{"compound": "(110) Hf₄CN surface", "space_group": "I4₁md", "system": "8.0 Å film", "method": "hybrid DFT (HSE06)", "density of states within about 0.2 eV of the Fermi energy [states/eV per atom]": 0.462}